Crystal; Space group; Method; Volume per atom [Å^3/atom]
Fe8In2Si; C2/m, #12; r²SCAN; 13.4